DFT results

compound, symmetry, case, functional, surface energy per unit area [J/m2]
(11-23)-oriented ScZrNbAl3 surface, "R3m, rhombohedral", -, r2SCAN, 1.75
(311)-oriented SnSiI8 surface, "P2_13, cubic", -, r²SCAN+rVV10, 0.12
Al(PO3NH3)(SO4), "P3, trigonal", (3-2-11) facet, r²SCAN+rVV10, 0.87
(302)-oriented CaSc2S4 surface, "Pnma, orthorhombic", -, r2SCAN, 0.75
(010)-oriented Si2O(BO3)2 surface, "Cm, monoclinic", -, r²SCAN+rVV10, 0.73
(0001)-oriented PbSnTa2S4 surface, "P3m1, trigonal", -, r²SCAN+rVV10, 0.21
(100)-oriented Nb2B surface, "I4/mcm, tetragonal", -, r2SCAN, 2.99
(10-10)-oriented CuSiO3 surface, "P6_3/m, hexagonal", -, r²SCAN+U+rVV10, 0.18